crystal & case & functional & remark & BE(Si 2p3/2) relative to E$_{vac}$ of the surface prior to adsorption (single-line experimental calibration) [eV] & Si 2p3/2 CLS relative to the substrate component [eV] \\
\hline
Si(100)-(2×1), with one F on each dimer atom & surface Si atom (bonded to 3 Si, and to Cl of the adsorbate; 1.5 Å below the adsorbate-free surface's top heavy atom) beside reacted BCl3 (split into BCl2F (with F from the slab, with no bond to the surface) and Cl (on Si)), coverage 0.85 per nm² & HSE06 ΔSCF on r²SCAN+rVV10 geometries & its lab check passed, but had no case like this; other products may be lower & 106.58 & 0.86 \\